Computed values

| crystal | symmetry | method | result |
|---|---|---|---|
| orthorhombic NiSrN | Cmcm, No. 63 | r²SCAN | maximum local moment m_max 0.48 μ_B; magnetization 0.00 T; energy gain of the FM state over the most stable alternative spin configuration -22 meV per magnetic atom |
| Co2FeSe3 | P21/m | r2SCAN+rVV10 | maximum local moment m_max 3.22 μ_B; magnetization 0.00 T; energy gain of the FM state over the most stable alternative spin configuration -164 meV per magnetic atom |
| Sr3LaZrNb3O12 | C2/c | r²SCAN | maximum local moment m_max 0.57 μ_B; magnetization 0.01 T; magnitude of the spin polarisation of the Fermi-level density of states 9 % |
| monoclinic Ta5CrN3 | Cm, No. 8 | r²SCAN | maximum local moment m_max 2.07 μ_B; magnetization 0.00 T; magnitude of the spin polarisation of the Fermi-level density of states 0.00 %; energy gain of the FM state over the most stable alternative spin configuration -16 meV per magnetic atom |